Simulation summary

Crystal	Space group	System	Functional	Remark	Result
H interstitial in amorphous In-Ga-O (In:Ga = 1:2)	-	180-atom sample no. 7	HSE06 (relaxed in HSE06) + transition-state theory with r2SCAN prefactors	a learned potential made the glass; the activation energy is too high, to judge by measurements	log10 of the defect's diffusivity in cm²/s (charge +1, at 100 °C) -20.1; log10 of the defect's diffusivity in cm²/s (charge +1, at 200 °C) -16.3; log10 of the defect's diffusivity in cm²/s (charge +1, at 300 °C) -13.8; log10 of the defect's diffusivity in cm²/s (charge +1, at 400 °C) -12.0
polar orthorhombic (Pca21) HfO2 with Sc on 12.5% of the cation sites and compensating vacancies on 3.12% of the O sites	-	(111) film at +2% biaxial strain, one quasi-random Hf28Sc4O62 cell, uniform polarization reversal through the tetragonal structure	LDA	the same calculation in r2SCAN+rVV10 missed its lab check; the tetragonal structure is distorted; real films switch at far lower fields	intrinsic coercive field from the path's steepest slope (forward) 13.8 MV/cm; intrinsic coercive field from the path's steepest slope (backward) 18.0 MV/cm
HfZrO4	Pc	W on Hf's site next to interstitial H, polar orthorhombic phase, Hf and Zr in alternate (001) planes, charge +1, spin 1, about C1 symmetry, nucleus: O with 1 H at 0.97 Å, 1 W at 2.13 Å, 1 Hf at 2.27 Å and 1 Zr at 2.36 Å, 2.13 Å from the atom with the most spin	HSE06	-	isotropic ¹⁷O hyperfine coupling a 2.90 MHz; axial ¹⁷O hyperfine coupling b (A∥ = a + 2b) 1.24 MHz; quadrupole coupling eQVzz/h of ¹⁷O -5.71 MHz; field-gradient asymmetry η 0.44; net spin on the atom (in its Voronoi cell) 0.045 electrons; net s spin on the atom (in its PAW sphere) -0.001 electrons
Hf(NH)F₄(a) → HfF₄(a) + NH(a), HfN(100), Hf/N termination	-	-	r2SCAN+rVV10//rev-vdW-DF2	this method puts whole depositions too far uphill	reaction energy (each species adsorbed separately) 2.03 eV
amorphous In-Zn oxide (In:Zn = 1:5)	-	In atom (bonded to 5 O; 2.74 Å from the defect) at interstitial H (charge +1; as a hydroxyl; nearest metals Zn at 2.2 Å, Zn at 2.4 Å, Zn at 2.4 Å, Zn at 2.7 Å and In at 2.7 Å)	r2SCAN	not checked against measurements; a learned potential made the glass; includes a lasting rearrangement of the glass; without the cell's charged background, about 0.2 eV higher per unit of positive charge; with the core hole its sign may differ	initial-state In 1s binding-energy shift (relative to its element's mean in the defect-free film) -0.03 eV; initial-state In 1s binding-energy shift (relative to the same atom without the defect) 0.02 eV
A-type lanthanum oxide	-	Zr on the La site complexed with Si on the La site (Zr_La–Si_La), charge +1, spin 1/2, about Cs symmetry, nucleus: La with 7 O at 2.40 to 2.66 Å, 4.01 Å from the atom with the most spin, mean of 2 alike	HSE06	hardly checked against measurements for such a metal; this charge is never the stable one; the isotropic part lacks core polarization	isotropic ¹³⁹La hyperfine coupling a 20.2 MHz; axial ¹³⁹La hyperfine coupling b (A∥ = a + 2b) 0.87 MHz
diamond cubic Si	Fd-3m	Ag on Si's site next to interstitial H, charge 0, spin 1, about C3v symmetry, nucleus: Si with 1 H at 1.49 Å and 3 Si at 2.33 Å, 4.29 Å from the atom with the most spin	HSE06	not fully relaxed; the isotropic part lacks core polarization	principal ²⁹Si hyperfine value (smallest in size) 3.70 MHz; principal ²⁹Si hyperfine value (middle in size) 3.70 MHz; principal ²⁹Si hyperfine value (largest in size) 4.55 MHz
wurtzite gallium nitride	-	Mn on the Ga site complexed with In on the Ga site (Mn_Ga–In_Ga), charge +2, spin 1, about C1 symmetry, nucleus: N with 1 Mn at 1.82 Å and 3 Ga at 2.04 Å, 1.82 Å from the atom with the most spin, mean of 2 alike	HSE06	-	isotropic ¹⁴N hyperfine coupling a -3.29 MHz; axial ¹⁴N hyperfine coupling b (A∥ = a + 2b) -2.50 MHz; quadrupole coupling eQVzz/h of ¹⁴N 1.33 MHz; field-gradient asymmetry η 0.05; net spin on the atom (in its Voronoi cell) -0.069 electrons; net s spin on the atom (in its PAW sphere) -0.004 electrons
S-doped InSb (F-43m, 2.3×10²⁰ cm⁻³, 1.56% of Sb sites substituted)	-	periodic array of neutral dopants, at the undoped r2SCAN+rVV10 lattice, no spin-orbit coupling	LAK on r2SCAN geometries	not checked against measurements; the band is ill-defined at some k-points	band velocity relative to the undoped band's (corrected for the array's band folding, at the Fermi surface) 0.99; spectral weight kept by the unfolded band (at the Fermi surface) 93 %; share of the band on S (at the Fermi surface) 1.2 %; share of the band on the replaced atom before doping (at the Fermi surface) 0.8 %
amorphous InGaZnO_x (In/Ga/Zn molar ratio 1/4/1)	-	Ga atom (bonded to 4 O; 2.77 Å from the defect) at an O vacancy holding two H (charge +2; as one H on metal and a hydroxyl; the missing O was bonded to 1 In, 1 Ga and 1 Zn; nearest metals Ga at 2.1 Å, Zn at 2.2 Å, In at 2.7 Å, Ga at 2.8 Å and Zn at 3.1 Å)	HSE06 on r2SCAN geometries	such values missed their lab check; a learned potential made the glass	quadrupole coupling C_Q of ⁷¹Ga 14.0 MHz
BiSbTe₃	P2/m, #10	Er on the Bi site (Er_Bi), an ordered alloy, with the pure elements as reservoirs	rev-vdW-DF2 with HSE06 band edges	an unsure finite-size correction; the guest's 4f shell is frozen; not checked against measurements	formation energy with Fermi level in mid gap -2.68 eV; most stable charge with Fermi level in mid gap 0.00 e
oxidative addition reaction Ir(Me-amd)(CO)₂(g) + SiH₂Cl₂(g) → IrH(Me-amd)(SiHCl₂)(CO)₂(g)	-	Me-amd: N,N'-dimethylacetamidinate	PBE0-D3(BJ)//ωB97X-D3(BJ)	the same calculation in ωB97M-V missed its lab check on transition metals' reaction enthalpies	reaction enthalpy at 298 K -84.2 kJ/mol